We ran HSE on O₆Pb₂TiZr in R3m, #160 and found that its calculated band gap is 3.9 eV.
When AgGaMgSe₃ in Cm, #8 is calculated with AMSET without the carriers' screening of phonons (r2SCAN's bands fitted to HSE06's, with spin-orbit coupling), the mobility of electrons at 600 K by AMSET is 123 cm²/(V s), the peak power factor with electrons at 600 K by AMSET is 4.3 μW/(cm K²), the Seebeck coefficient with 10¹⁹ electrons per cm³ at 600 K by AMSET is -173 μV/K, the peak figure of merit with electrons at 600 K for an assumed lattice is 0.22, the mobility of electrons at 600 K by AMSET along the second-best axis is 111 cm²/(V s) and the rate at which polar phonons scatter electrons in the pure crystal at 600 K is 73.6 per ps.
We ran r²SCAN on Cl₂LiNa in P3m1, #156 and found that its volume is 22 Å³/atom.
We ran rev-vdW-DF2 on AuBiPb₃S₅ in Cm, #8 and found that its formation energy is -0.4 eV/atom.